First-principles data

| crystal | symmetry | functional | ion-clamped dielectric constant within the independent-particle approximation (IPA) | zero-frequency birefringence at the independent-particle level | index of refraction n(λ → ∞) at the independent-particle level | difference in optical absorption threshold between polarizations [eV] | calculated absorption onset relative to the band gap [eV] |
|---|---|---|---|---|---|---|---|
| tetragonal TiSn2O4 | P4_2/mbc, no. 135 | an independent-particle absorption spectrum (r2SCAN, shifted to HSE06's gap) | 6.00 | 0.039 | 2.45 | 0.57 | 0.06 |